Computed values

a LaPt2(100) [Fd-3m]/LaCuO2(01-12) [R-3m] junction was studied in r²SCAN+rVV10, where its shortest interatomic distance across the interface equals 2.28 Å and its potential step due to the interface dipole equals -0.20 eV.
Within r²SCAN+rVV10, a ScSe(100) [Fm-3m]/HfZrO4(101) [P-1] [baddeleyite (-101)] junction is found to have a shortest interatomic distance across the interface of 2.01 Å and a potential step due to the interface dipole of 0.45 eV.
an YSi2(103) [I4_1/amd]/GdNbO4(010) [C2/c] junction was studied in r²SCAN+rVV10, where its shortest interatomic distance across the interface equals 1.76 Å and its potential step due to the interface dipole equals 0.42 eV.
Within r²SCAN+rVV10, a LaSe(100) [Fm-3m]/BaSe3(100) [P-42_1m] junction is found to have a shortest interatomic distance across the interface of 2.81 Å and a potential step due to the interface dipole of -2.93 eV.
Within r²SCAN+rVV10, a PrMg2(111) [Fd-3m]/MgV2O6(201) [C2/m] junction is found to have a shortest interatomic distance across the interface of 1.96 Å and a potential step due to the interface dipole of -2.74 eV.
a Fe(111) [Im-3m]/La2O3(0001) [P-3m1] junction was studied in r²SCAN+rVV10, where its shortest interatomic distance across the interface equals 1.91 Å and its potential step due to the interface dipole equals 1.20 eV.
a Mg(0001) [P6_3/mmc]/SrTa4O11(10-12) [P6_322] junction was studied in r²SCAN+rVV10, where its shortest interatomic distance across the interface equals 1.97 Å and its potential step due to the interface dipole equals -0.21 eV.
Within r²SCAN+rVV10, a LaS(100) [Fm-3m]/BaTiO3(100) [Amm2] junction is found to have a shortest interatomic distance across the interface of 2.57 Å and a potential step due to the interface dipole of -2.04 eV.
a FeRh(110) [Pm-3m]/BAs(110) [F-43m] junction was studied in r²SCAN+rVV10, where its shortest interatomic distance across the interface equals 2.07 Å and its potential step due to the interface dipole equals 0.03 eV.
Within r²SCAN+rVV10, an Y2BiO2(001) [I4/mmm]/GaP(100) [F-43m] junction is found to have a shortest interatomic distance across the interface of 3.06 Å and a potential step due to the interface dipole of -1.67 eV.
a ThTe(110) [Pm-3m]/Zn2V2O7(021) [C2/m] junction was studied in r²SCAN+rVV10, where its shortest interatomic distance across the interface equals 2.12 Å and its potential step due to the interface dipole equals -2.91 eV.
a Ni3Sn4(20-1) [C2/m]/Li3Sb(111) [Fm-3m] junction was studied in r²SCAN+rVV10, where its shortest interatomic distance across the interface equals 2.47 Å and its potential step due to the interface dipole equals 1.86 eV.
a SrTiO3(110) [Pm-3m]/SiC2N4(110) [Pn-3m] junction was studied in r²SCAN+rVV10, where its shortest interatomic distance across the interface equals 1.61 Å and its potential step due to the interface dipole equals -0.17 eV.
Within r²SCAN+rVV10, R-3m PdCoO2(0001) on Fm-3m CaO(100) is found to have a shortest interatomic distance across the interface of 2.22 Å and a potential step due to the interface dipole of 2.61 eV.
Within r²SCAN+rVV10, a WSi2(001) [I4/mmm]/BiGaO3(100) [Pcca] junction is found to have a shortest interatomic distance across the interface of 1.62 Å and a potential step due to the interface dipole of 1.11 eV.
Within r²SCAN+rVV10, a Zr5Te4(100) [I4/m]/FeSi(110) [P2_13] junction is found to have a shortest interatomic distance across the interface of 2.37 Å and a potential step due to the interface dipole of -1.82 eV.